Calculated properties

[r2SCAN meta-GGA] Mn substituting for Al at the Σ3 (111)[1-10] symmetric tilt grain boundary in RhAl with the CsCl structure, substituting on the most compressed Al site, one solute atom per 0.61 nm² (remark: not checked against measurements): segregation energy from a substitutional site in bulk RhAl (negative if bound) = 0.03 eV